DFT results

formula; symmetry; system; theory; vacuum work function [eV]
Ta2PtPd4; C2/m; (001) surface, 12.6 Å film; r2SCAN+SOC; 4.63